transition-state theory on RPBE//r²SCAN+rVV10 gives the reaction AlCH3(g) + NH2* → NH(AlH(CH3))* (insertion in a surface bond) at a surface Ga atom on otherwise H-covered GaN(0001) (H on three top atoms in four, a neighbouring Ga bears H, 1.05 nm² cell) (remark: not checked against measurements; a higher saddle may lie on the way; the surface rearranged as it relaxed) a log10 of the rate constant in s⁻¹ from the adsorbed state at 700 °C of 3.8, a log10 of the rate constant in s⁻¹ from the adsorbed state at 900 °C of 5.4 and a log10 of the rate constant in s⁻¹ from the adsorbed state at 1100 °C of 6.5.
transition-state theory on RPBE//r²SCAN+rVV10 predicts that the reaction In (adatom) + Ga (top layer) → In (top layer) + Ga (adatom) (an adatom's exchange into the top layer) on bare GaAs(110) (1.35 nm² slab cell) (remark: not checked against measurements) has a log10 k (k in s⁻¹) at 400 °C of 2.2, a log10 k (k in s⁻¹) at 550 °C of 4.2 and a log10 k (k in s⁻¹) at 700 °C of 5.5.
transition-state theory on HSE06-D3(BJ)//r²SCAN+rVV10 gives the reaction GeH3* → GeH2* + H* (decomposition of an adsorbed fragment; the group's H moves to a surface Si atom that is three or more bonds from its site, and its Ge atom bonds to a surface Si atom that is bonded to its site) at the two atoms of one dimer (Si-GeH3 and Si-H) on otherwise clean Si(001)-2×1, with one C atom in the nearest like top site that isn't bonded to the site (2.36 nm² cell) (remark: r2SCAN+rVV10 missed its lab check on barriers; a bare dimer is flat rather than buckled in some state; a higher saddle may lie on the way; a spin crossing wasn't calculated; a structure isn't fully relaxed) a log10 k (k in s⁻¹) at 400 °C of 5.8, a log10 k (k in s⁻¹) at 600 °C of 7.3, a log10 k (k in s⁻¹) at 800 °C of 8.2 and a log10 k (k in s⁻¹) at 1000 °C of 8.8.
transition-state theory on ωB97M-V//r²SCAN+rVV10 predicts that the reaction O-Hf(NEt2)3* + H2O + H2O → O-Hf(NEt2)2(OH)* + HNEt2 + H2O (co-reactant's ligand exchange; following O-H* + Hf(NEt2)4 → O-Hf(NEt2)3* + HNEt2; the grafted Hf is bonded to one O and one OH of the surface) on α-cristobalite SiO2(101) terminated by 4.9 non-geminal single silanol groups per nm² (1.63 nm² slab cell) (remark: r2SCAN+rVV10 missed its lab check on barriers; a barrierless path may exist; a higher saddle may lie on the way; a lower path may exist) has a log10 of the rate constant in s⁻¹ from the adsorbed state at 100 °C of 5.4, a log10 of the rate constant in s⁻¹ from the adsorbed state at 200 °C of 6.7, a log10 of the rate constant in s⁻¹ from the adsorbed state at 300 °C of 7.5 and a log10 of the rate constant in s⁻¹ from the adsorbed state at 400 °C of 8.1.